- Ge_Ti defect 1.1 Å beneath the Si/Ti-terminated (0001) surface of Ti5Si3: BEEF-vdW on rescaled rev-vdW-DF2 geometries (remark: the same calculation in rev-vdW-DF2 missed its lab check on pure metals) substitutional energy of Ge at the Ti site (μ_Ge and μ_Ti from the pure solids) 2.01 eV, segregation energy relative to the equivalent site 3.8 Å below the surface (negative if this site is favored) -0.08 eV
- Ga in place of one Ti atom 0.8 Å below the Si/Ti-terminated TiSi(210) surface, axes b < c < a: RPBE on rescaled rev-vdW-DF2 geometries (remark: the same calculation in rev-vdW-DF2 missed its lab check on pure metals) substitutional incorporation energy (Ga source: gaseous GaH3 minus 3/2 H2, Ti sink: crystalline Ti) 0.98 eV, segregation energy relative to the equivalent site 5.1 Å below the surface (negative if this site is favored) -1.31 eV
- Sn on one Ti site 4.2 Å below the TiN(100) surface: BEEF-vdW on rescaled rev-vdW-DF2 geometries (remark: the same calculation in rev-vdW-DF2 missed its lab check on pure metals) Sn-for-Ti substitution energy vs. α-Sn(s) and Ti(s) 6.81 eV
- Zn substituting for one Si atom in the top layer of the Ni/Si-terminated NiSi(010) surface, axes chosen so that b < a < c: RPBE on rescaled rev-vdW-DF2 geometries (remark: the same calculation in rev-vdW-DF2 missed its lab check on pure metals) substitutional energy of Zn at the Si site (μ_Zn and μ_Si from the pure solids) 0.11 eV, segregation energy relative to the equivalent site 5.0 Å below the surface (negative if this site is favored) -0.58 eV
- Mo_Al in NiAl(100) (Al-terminated, top-plane site): RPBE on rescaled rev-vdW-DF2 geometries (remark: the same calculation in rev-vdW-DF2 missed its lab check on pure metals; the clean slab may be magnetic) substitutional energy of Mo at the Al site (μ_Mo and μ_Al from the pure solids) 1.90 eV
- Mg on Hf's site in amorphous Hf41Si11N48, mean over sites: PBEsol on r²SCAN geometries (remark: not checked against measurements; a learned potential made the glass) substitutional energy with respect to bulk magnesium and bulk hafnium 1.58 eV
- substitutional indium on an tantalum site in a-Ir45Ta55, mean of the per-site values: PBEsol on r²SCAN geometries (remark: not checked against measurements; a learned potential made the glass; only 2 sites gave a value) substitutional energy with respect to bulk indium and bulk tantalum 1.19 eV
- single Nb dopant replacing a host atom 4.5 Å under the Pd(111) surface: rev-vdW-DF2 (remark: this method missed its lab check on pure metals) substitutional energy of Nb at the Pd site (μ_Nb and μ_Pd from the pure solids) -2.88 eV
- W in place of one Si atom 0.5 Å below the Si/Ti-terminated C54-TiSi2(131) surface, axes a < b < c: BEEF-vdW on rescaled rev-vdW-DF2 geometries (remark: the same calculation in rev-vdW-DF2 missed its lab check on pure metals) substitutional energy of W at the Si site (μ_W and μ_Si from the pure solids) 1.21 eV, segregation energy relative to the equivalent site 4.6 Å below the surface (negative if this site is favored) -0.81 eV
- P in place of one Si atom 5.4 Å below the Sc-terminated ScSi(010) surface, axes c < a < b: BEEF-vdW on rescaled rev-vdW-DF2 geometries (remark: the same calculation in rev-vdW-DF2 missed its lab check on pure metals; run without spin, though it may be magnetic) substitutional incorporation energy (P source: gaseous PH3 minus 3/2 H2, Si sink: crystalline Si) -0.76 eV
- Zr substituting for one Al atom in the top layer of Al/Ru-terminated RuAl(110): RPBE on rescaled rev-vdW-DF2 geometries (remark: the same calculation in rev-vdW-DF2 missed its lab check on pure metals) substitutional energy of Zr at the Al site (μ_Zr and μ_Al from the pure solids) -0.43 eV, segregation energy relative to the equivalent site 4.2 Å below the surface (negative if this site is favored) -0.40 eV
- substitutional tantalum on an copper site in a-Cu50Zr50, mean of the per-site values: r2SCAN meta-GGA (remark: not checked against measurements; a learned potential made the glass) substitutional energy with respect to bulk tantalum and bulk copper 1.28 eV
- substitutional zirconium on an tantalum site in a-Ta39Al14N47, mean of the per-site values: RPBE on r²SCAN geometries (remark: not checked against measurements; a learned potential made the glass) substitutional energy with respect to bulk zirconium and bulk tantalum -0.95 eV
- substitutional Sc on the Si site 2.3 Å below the Mo/Si-terminated (110) surface of tetragonal MoSi2: RPBE on rescaled rev-vdW-DF2 geometries (remark: the same calculation in rev-vdW-DF2 missed its lab check on pure metals) substitutional energy of Sc at the Si site (μ_Sc and μ_Si from the pure solids) 1.19 eV, segregation energy relative to the equivalent site 4.5 Å below the surface (negative if this site is favored) -0.06 eV
- single Ir dopant replacing a host atom 3.0 Å under the Ru(10-10) surface: RPBE on rescaled rev-vdW-DF2 geometries (remark: the same calculation in rev-vdW-DF2 missed its lab check on pure metals) substitutional energy of Ir at the Ru site (μ_Ir and μ_Ru from the pure solids) -0.13 eV, segregation energy relative to the equivalent site 4.6 Å below the surface (negative if this site is favored) 0.11 eV
- substitutional rhenium on an titanium site in a-Ti38B25N37, mean of the per-site values: r2SCAN meta-GGA (remark: not checked against measurements; a learned potential made the glass) substitutional energy with respect to bulk rhenium and bulk titanium 3.01 eV
- Nb in place of one Co atom 3.0 Å below the Co/Si-terminated CoSi(100) surface: r²SCAN+rVV10 on rescaled rev-vdW-DF2 geometries (remark: the same calculation in rev-vdW-DF2 missed its lab check on pure metals; the slab may have a lower magnetic state; the clean slab may be magnetic) formation energy of substitutional Nb on the Co site, referenced to solid Nb and ferromagnetic solid Co 1.95 eV
- Hf in place of one Co atom 3.8 Å below the Co/Si-terminated CoSi2(110) surface, Hf relaxes off the site: r²SCAN+rVV10 on rescaled rev-vdW-DF2 geometries (remark: the same calculation in rev-vdW-DF2 missed its lab check on pure metals) formation energy of substitutional Hf on the Co site, referenced to solid Hf and ferromagnetic solid Co 2.24 eV
- substitutional scandium impurity on a host site 2.2 Å below the stepped (211) face of iridium: rev-vdW-DF2 (remark: this method missed its lab check on pure metals) substitutional energy of Sc at the Ir site (μ_Sc and μ_Ir from the pure solids) -2.57 eV, segregation energy relative to the equivalent site 4.6 Å below the surface (negative if this site is favored) -0.59 eV
- substitutional Ir at the Ta site 1.2 Å below the Si-terminated TaSi2(10-12) surface: RPBE on rescaled rev-vdW-DF2 geometries (remark: the same calculation in rev-vdW-DF2 missed its lab check on pure metals) substitutional energy of Ir at the Ta site (μ_Ir and μ_Ta from the pure solids) 0.01 eV, segregation energy relative to the equivalent site 4.2 Å below the surface (negative if this site is favored) -1.03 eV
- substitutional lithium on an tungsten site in a-W4N, mean of the per-site values: r2SCAN meta-GGA (remark: not checked against measurements; a learned potential made the glass) substitutional energy with respect to bulk lithium and bulk tungsten 0.68 eV
- substitutional tin on an titanium site in a-Ti38B25N37, mean of the per-site values: r2SCAN meta-GGA (remark: not checked against measurements; a learned potential made the glass) substitutional energy with respect to bulk tin and bulk titanium 4.77 eV
- Nb in place of one Mo atom in the top plane of the stepped Mo(321) surface: BEEF-vdW on rescaled rev-vdW-DF2 geometries (remark: the same calculation in rev-vdW-DF2 missed its lab check on pure metals) substitutional energy of Nb at the Mo site (μ_Nb and μ_Mo from the pure solids) -0.40 eV, segregation energy relative to the equivalent site 4.0 Å below the surface (negative if this site is favored) -0.03 eV
- Mg_Ta in ε-TaN(10-11) (N termination, site depth 3.7 Å): rev-vdW-DF2 (remark: this method missed its lab check on pure metals) substitutional energy of Mg at the Ta site (μ_Mg and μ_Ta from the pure solids) 1.28 eV
- Pd_Rh defect 4.3 Å beneath the Al/Rh-terminated (110) surface of RhAl: r²SCAN+rVV10 on rescaled rev-vdW-DF2 geometries (remark: the same calculation in rev-vdW-DF2 missed its lab check on pure metals) substitutional energy of Pd at the Rh site (μ_Pd and μ_Rh from the pure solids) 0.68 eV